First-principles data

* LaCl3(10-10), reaction La* + 3 Cl* + 2 N2H4(g) → La vacancy + LaCl3(N2H4)2(g) at a top La atom (originally bonded to 8 Cl), 1.96 nm² cell: ωB97M-V//r²SCAN+rVV10 (remark: not checked against measurements) overall energy of reaction per atom etched 2.80 eV
* crystalline SnF4 (space group I4/mmm), etch reaction SnF4(s) + 2 H(Me2amd)(g) → SnF2(Me2amd)2(g) + 2 HF(g) (Me2amd = N,N'-dimethylacetamidinate): ωB97M-V//r²SCAN+rVV10 (remark: only r2SCAN+rVV10 has a lab check's verdict) overall energy of reaction per atom etched 1.22 eV
* GaF3(01-12) (5-fold-coordinated site), reaction Ga* + 3 F* + NH3(g) → Ga vacancy + GaF2(NH2)(g) + HF(g) at a top Ga atom (originally bonded to 5 F), 2.01 nm² slab cell: ωB97M-V//r²SCAN+rVV10 (remark: r2SCAN+rVV10 missed its lab check on which materials etch) overall energy of reaction per atom etched 4.76 eV
* surface-fluorinated monoclinic ZrO2(-111) (F coverage: 18.0 atoms/nm²), reaction Zr* + 4 F* + pyridine(g) → Zr vacancy + ZrF4(py)(g) (py = pyridine) at a top Zr atom (originally bonded to 6 F; already out on the surface, 6.4 Å from its lattice site), surface: rebuilt, cell area: 1.33 nm²: ωB97M-V//r²SCAN+rVV10 (remark: not checked against measurements; the surface has many rebuilt forms, and lower ones may exist; the surface is metastable, as it has a lower form) overall energy of reaction per atom etched 1.41 eV
* bulk AgCl (space group Fm-3m), etch reaction AgCl(s) + HBr(g) → AgBr(g) + HCl(g): RPBE//r²SCAN+rVV10 (remark: only r2SCAN+rVV10 has a lab check's verdict) overall energy of reaction per atom etched 0.73 eV
* amorphous ZrF4, reaction Zr* + 4 F* + Ga(NMe2)3(g) → Zr vacancy + ZrF3(NMe2)(g) + GaF(NMe2)2(g) at a top Zr atom (originally bonded to 6 F), 1.39 nm² cell: HSE06-D3(BJ)//r²SCAN+rVV10 (remark: r2SCAN+rVV10 missed its lab check on which materials etch; one site of one small amorphous model) overall energy of reaction per atom etched 3.11 eV
* sixfold-coordinated site on the α-AlF3 (01-12) surface, reaction Al* + 3 F* + 3 CH3COOH(g) → Al vacancy + Al(CH3COO)3(g) + 3 HF(g) at a top Al atom (originally bonded to 6 F), 1.92 nm² slab cell: ωB97M-V//r²SCAN+rVV10 (remark: r2SCAN+rVV10 missed its lab check on which materials etch) overall energy of reaction per atom etched 5.10 eV
* (110) facet of NiF2, reaction Ni* + 2 F* + 2 CH3OH(g) → Ni vacancy + Ni(OCH3)2(g) + 2 HF(g) at a top Ni atom (originally bonded to 5 F), 1.20 nm² slab cell: HSE06-D3(BJ)//r²SCAN+rVV10 (remark: r2SCAN+rVV10 missed its lab check on which materials etch) overall energy of reaction per atom etched 5.51 eV
* fluorinated rutile SnO2 (110) facet with 9.3 × 10¹⁴ F atoms/cm², reaction Sn* + 4 F* + 4 SiH4(g) → Sn vacancy + SnH4(g) + 4 SiH3F(g) at a top Sn atom (originally bonded to 5 O and 1 F), 1.29 nm² slab cell: HSE06-D3(BJ)//r²SCAN+rVV10 (remark: r2SCAN+rVV10 missed its lab check on which materials etch; sensitive to the slab's thickness; the last uptake includes an O atom's return to its site) overall energy of reaction per atom etched 2.54 eV
* bulk PbF2 (space group Fm-3m), etch reaction PbF2(s) + 2 NH3(g) → PbF2(NH3)2(g): r²SCAN+rVV10 overall energy of reaction per atom etched 0.91 eV
* crystalline MnCl2 (space group R-3m), etch reaction MnCl2(s) + 2 PF3(g) → MnCl2(PF3)2(g): HSE06-D3(BJ)//r²SCAN+rVV10 (remark: only r2SCAN+rVV10 has a lab check's verdict) overall energy of reaction per atom etched 1.77 eV
* β-ZrF4(100) with one added ZrF4 unit, reaction Zr* + 4 F* + 3 SiH4(g) → ZrH3F(g) + 3 SiH3F(g) at the added Zr atom (originally bonded to 6 F), 1.54 nm² slab cell: HSE06-D3(BJ)//r²SCAN+rVV10 (remark: r2SCAN+rVV10 missed its lab check on which materials etch) overall energy of reaction per atom etched 5.19 eV
* fluorinated α-Al2O3(0001) with 15.3×10¹⁴ F/cm², reaction Al* + 3 F* + 2 CH3SH(g) → Al vacancy + AlF(SCH3)2(g) + 2 HF(g) at a top Al atom (originally bonded to 3 O and 3 F), 1.37 nm² slab cell: HSE06-D3(BJ)//r²SCAN+rVV10 (remark: r2SCAN+rVV10 missed its lab check on which materials etch) overall energy of reaction per atom etched 5.90 eV